Calculated properties

Within HSE06, tetragonal Ca2 Nb1 O4 [I4/mmm] is found to have a second-order elastic constant C33 of 252.2 GPa, a second-order elastic constant C44 of 55.55 GPa, a polycrystalline Poisson's ratio ν (Hill average) of 0.342, a longitudinal wave speed c_L in a polycrystal of 7.221 km s⁻¹, an aggregate shear-wave velocity V_S of 3.542 km s⁻¹ and a Debye temperature from elastic wave velocities of 498.4 K.
Within PBEsol, tetragonal Sb2 Ti1 V5 [P-4m2] is found to have a second-order elastic constant C33 of 249.0 GPa, a second-order elastic constant C44 of 44.66 GPa, a polycrystalline Poisson's ratio ν (Hill average) of 0.358, a longitudinal wave speed c_L in a polycrystal of 5.756 km s⁻¹, an aggregate shear-wave velocity V_S of 2.703 km s⁻¹ and a Debye temperature from elastic wave velocities of 368.4 K.